formula, space group, functional, result
monoclinic K2Cd3SnP4, "Cm, No. 8", r2SCAN+rVV10, nearest neighbours (Cd–P) 2.49 Å; nearest neighbours (Sn–P) 2.53 Å; nearest neighbours (K–P) 3.22 Å
orthorhombic CuInZrSe2S, "Cmcm, No. 63", r²SCAN, "electrons per atom (filled shells, Se 4p) 4.6; band centre from the valence band top (filled shells, Se 4p) -3.21 eV; electrons per atom (filled shells, S 3p) 4.7; band centre from the valence band top (filled shells, S 3p) -4.12 eV"
cubic TiV2O4, "Fd-3m, No. 227", r2SCAN+U, distance to the next valence band of its spin 0.00 eV
orthorhombic CsCeF5, "Immm, No. 71", r²SCAN, electron density of states mass 50 m_e; effective density of conduction states at 300 K 8.8e+21 per cm³; distance to the next conduction band 0.16 eV; hole mass 2.3 m_e; hole density of states mass 6.4 m_e; effective density of valence states at 300 K 4e+20 per cm³
ZnIn5Se8, F-43m, r2SCAN+rVV10, volume 25.8 Å³ per atom
orthorhombic CaY5In6, "Immm, No. 71", r²SCAN, states at the Fermi level per eV per atom of its element (Ca 3d) 0.25; states at the Fermi level per eV per atom of its element (Y 4d) 0.70; states at the Fermi level per eV per atom of its element (In 5s) 0.046; states at the Fermi level per eV per atom of its element (In 5p) 0.21
tetragonal NbNi3Zn2, "P4/mmm, No. 123", r²SCAN, absorption of a small sphere in water (400 to 700 nm) 18 μm²/μm³; absorption of a small sphere in water (700 to 1350 nm) 4.4 μm²/μm³
Na3Al(HPO4)(PO4)(OH), C2/m, r²SCAN, elastic constant (C46) -6.1 GPa